First-principles data

formula	symmetry	case	method	remark	photoluminescence linewidth at 300 K for recombination of a conduction-band electron with the defect in charge state +1 [eV]
InAl₇N₈ (indium aluminum nitride)	No. 8	Pᵢ center, an ordered alloy	DFT-HSE06	a lower state may be missing; this method missed its lab check on levels	0.61